Simulation summary

## a-Se$_{0.48}$Te$_{0.47}$Ge$_{0.05}$
r2SCAN+rVV10 results
remark: a learned potential made the glass; this method failed its lab check; its conductivities tend to be low
κ$_{AF}$ at 600 K: 0.133 W/m-K

## amorphous GeO2, Gd on Ge's site, mean over sites, Fermi level at the valence band's top, against hcp Gd and Ge
r2SCAN results
remark: the same calculation in HSE06 failed its lab check; a learned potential made the glass
E$_f$ (q = 0): -2.26 eV
E$_f$ (q = -1): -0.90 eV